## ScZr8O9 (P-6)
DFT (r2SCAN) results
volumetric mass density: 6.64 g/cm^3
E_compound − E_competing phases: 22 meV/atom
crystal binding energy relative to isolated atoms: 7.10 eV/atom
density of states at the Fermi level: 0.16 per eV per atom